DFT results

RPBE//rev-vdW-DF2 run on the reaction MoBr4(g) + 8 SiH3Cl(g) → MoSi2(s) + 2 SiBr2(g) + 4 SiCl2(g) + 12 H2(g) (remark: this method missed its lab check, putting depositions too far uphill) finished: reaction energy without zero-point or thermal corrections = 4.50 eV, ΔG_rxn (200 °C, each gas at 1 bar) = -1.23 eV, ΔG_rxn (300 °C, each gas at 1 bar) = -2.29 eV, ΔG_rxn (400 °C, each gas at 1 bar) = -3.36 eV
DFT (r2SCAN) run on In₂O₃ with an amorphous structure, O atom (bonded to 4 In; 3.59 Å from the defect) at interstitial H (charge +1; as a hydroxyl; nearest metals In at 2.9 Å, In at 2.9 Å, In at 2.9 Å, In at 3.1 Å and In at 3.1 Å) (remark: not checked against measurements; a learned potential made the glass; without the cell's charged background, about 0.2 eV higher per unit of positive charge; with the core hole its sign may differ) finished: initial-state chemical shift of the O 1s binding energy from its mean in the defect-free film = 0.26 eV, initial-state ΔBE(O 1s) vs. the same atom without the defect = 0.04 eV
PBE0-D3(BJ) on r²SCAN+rVV10 geometries run on Si₃₂C₁₆O₄₈H₃₂ model of organosilicate glass (SiCOH) in which one bridge in four is CH₂, reaction Si-O + HBr → Si-Br + H-O of one molecule with one Si-O bond, at the bond with the most stable TS found (remark: barely checked against measurements; the glass is a bond-switching model; probably about 0.2 eV too low, to judge by coupled cluster on molecules; the attacked bond doesn't fully break) finished: activation energy Ea from the lowest-energy pre-reaction state at the bond = 1.08 eV
DFT (r2SCAN) run on a-In–Ga–Zn–O with cation ratio In:Ga:Zn = 5:1:6, O atom (neighbours Ga at 1.87 Å (which has 4 O), Zn at 2.01 Å (4 O), In at 2.09 Å (5 O); 2.37 Å from the defect) at an O vacancy (charge +2; the missing O was bonded to 2 In and 1 Zn; nearest metals Zn at 2.1 Å, In at 2.4 Å, In at 2.4 Å, Zn at 3.0 Å and In at 3.3 Å) (remark: such values missed their lab check; a learned potential made the glass; includes a lasting rearrangement of the glass) finished: ¹⁷O NMR quadrupolar coupling parameter C_Q = 2.46 MHz, asymmetry parameter of the nuclear quadrupole interaction = 0.68